First-principles data

[PET-MAD-S 1.6 (machine-learned potential)] Zn4Rh4MgLi3 (space group Cm, no. 8): transverse elastic wave velocity in the polycrystal = 2.316 km s⁻¹, Debye temperature derived from elastic moduli = 325.4 K